crystal & space group & system & method & remark & result & expt. \\
\hline
ZrAlMoN$_3$ (zirconium aluminum molybdenum nitride) & I4mm & - & PBEsol & - & density of states within about 0.2 eV of the Fermi level 0.416 states/eV per atom & - \\
RbPdF$_6$ (rubidium palladium fluoride) & R$\bar{3}$m & - & LDA & - & density of states within about 0.2 eV of the Fermi level 1.283 states/eV per atom & - \\
CoNi$_2$PdGe$_4$ (cobalt nickel palladium germanide) & Pm & - & r2SCAN & - & density of states within about 0.2 eV of the Fermi level 0.302 states/eV per atom & - \\
Y-Cr-Ga compound YCr$_2$Ga$_2$ & I4/mmm & - & r2SCAN & - & density of states within about 0.2 eV of the Fermi level 0.586 states/eV per atom; largest spin moment on one atom 3.557 μB & - \\
B19 NbPt & - & - & r2SCAN & - & density of states within about 0.2 eV of the Fermi level 0.823 states/eV per atom; mean Fermi velocity 4.221 10⁵ m/s & - \\
HfSn$_2$Te$_6$ (hafnium tin telluride) & C2/m & - & MS-B86bl & doubtful & density of states within about 0.2 eV of the Fermi level 0.468 states/eV per atom & - \\
A15 V$_3$Pd & Pm$\bar{3}$n & +2.4% [110]/[001] shear strain & r2SCAN+SOC & - & density of states within about 0.2 eV of the Fermi level 1.492 states/eV per atom; energy relative to the unstrained cell 1.676 meV/atom; shear stress 1.680 GPa & - \\
Hf2ZrTiN4 & C2/m & - & WC & - & density of states within about 0.2 eV of the Fermi level 0.366 states/eV per atom & - \\
P & I4/mmm & - & HSE06+D3(BJ) & - & density of states within about 0.2 eV of the Fermi level 0.451 states/eV per atom & - \\
Ru-Sn compound RuSn$_2$ & I4/mcm & ε_[100] = -2.4%, uniaxial & r2SCAN & - & density of states within about 0.2 eV of the Fermi level 0.553 states/eV per atom; energy relative to the unstrained cell 6.493 meV/atom; uniaxial stress, positive in tension -4.342 GPa & - \\
Ta$_5$C$_3$P$_2$ & R$\bar{3}$m & - & r2SCAN+SOC & - & density of states within about 0.2 eV of the Fermi level 0.254 states/eV per atom & - \\
Ga3Pd2U & P6/mmm, No. 191 & - & LDA+SOC & not the ground state & density of states within about 0.2 eV of the Fermi level 1.310 states/eV per atom; largest spin moment on one atom 1.426 μB; largest orbital moment on one atom, in size 2.477 μB & Ga3Pd2U (BaB2Pt3 type, P63/mmc): ordered moment 0.5 μB (for U, neutron diffraction) \\
Sc-Co-Ga compound Sc$_5$CoGa$_4$ & P4/mmm & - & PBEsol+SOC & - & density of states within about 0.2 eV of the Fermi level 0.436 states/eV per atom; largest spin moment on one atom 0.784 μB; largest orbital moment on one atom, in size 0.037 μB & - \\
Sb$_2$Ga$_2$S$_3$Te$_3$ & R3m & - & vdW-DF-cx & - & density of states within about 0.2 eV of the Fermi level 0.094 states/eV per atom & - \\
Ta-Ru-Ag-Al compound Ta$_3$Ru$_3$AgAl & Pmm2 & cell parameters taken from Mo$_3$Ru$_3$AgAl & r2SCAN & - & density of states within about 0.2 eV of the Fermi level 0.657 states/eV per atom; shear modulus (Hill average) 99.28 GPa; Young's modulus (Hill average) 266.4 GPa; Poisson's ratio (Hill average) 0.342; longitudinal speed of sound in a polycrystal 5.493 km/s; transverse speed of sound in a polycrystal 2.694 km/s & - \\
Ti-Mn-Ga compound TiMn$_2$Ga$_5$ & I4/mmm & - & TASK & - & density of states within about 0.2 eV of the Fermi level 0.280 states/eV per atom; spin polarisation near the Fermi level -35.91 %; largest spin moment on one atom 3.555 μB & - \\
W$_4$C$_3$ (tungsten carbide) & R$\bar{3}$m & - & LDA & - & density of states within about 0.2 eV of the Fermi level 0.482 states/eV per atom & - \\
Mg-Co compound MgCo$_2$ & Fd$\bar{3}$m & - & PBEsol & - & density of states within about 0.2 eV of the Fermi level 1.121 states/eV per atom; spin polarisation near the Fermi level -68.08 %; shear modulus (Hill average) 63.55 GPa; Young's modulus (Hill average) 165.3 GPa; elastic constant C11 204.1 GPa; elastic constant C12 105.0 GPa & - \\
CoSe2 & C2/m & - & PBEsol & - & density of states within about 0.2 eV of the Fermi level 0.334 states/eV per atom & - \\
NiCuIn2 & P-6m2 & - & PBEsol & - & density of states within about 0.2 eV of the Fermi level 0.515 states/eV per atom & - \\
CoPdSi$_2$ (cobalt palladium silicide) & Pmc2$_1$ & cell parameters taken from PtPdSi$_2$ & r2SCAN & - & density of states within about 0.2 eV of the Fermi level 0.296 states/eV per atom & - \\
Sc-Fe compound Sc$_4$Fe & I4/m & - & WC & - & density of states within about 0.2 eV of the Fermi level 1.039 states/eV per atom & - \\
Ba$_2$CaRuS$_6$ (barium calcium ruthenium sulfide) & I4/m & - & PBEsol & - & density of states within about 0.2 eV of the Fermi level 0.471 states/eV per atom & - \\
AgCu$_2$I$_4$ (silver copper iodide) & P$\bar{4}$2m & ε$_{biax}$ = -1% in the (110) plane & HSE06 & - & density of states within about 0.2 eV of the Fermi level 0.578 states/eV per atom & - \\